| formula | space group | theory | ε′(633 nm) | imaginary part of the dielectric function at 633 nm |
|---|---|---|---|---|
| Al3Ga4MgSr2 | P-4m2 | DFT-r2SCAN | 9.1 | 26 |
| BaCaInGa | F-43m | DFT-r2SCAN | -8.5 | 13 |
| Zn2PdNb | P4/mmm | DFT-r2SCAN | -5.5 | 12 |
| Ca3PdSn3Ge2 | P-62m | DFT-r2SCAN | -2.6 | 22 |